Calculated properties

1. zinc fluorotitanate (space group Fm-3m, No. 225), (001)-plane biaxial strain: +3%: GGA-PBEsol (remark: without LO-TO splitting) maximum zone-center phonon frequency (no LO-TO splitting) 637 cm^-1
2. La2SbTe (space group R-3m, No. 166): SevenNet-l3i5 (machine-learned potential) (remark: without LO-TO splitting) maximum zone-center phonon frequency (no LO-TO splitting) 126 cm^-1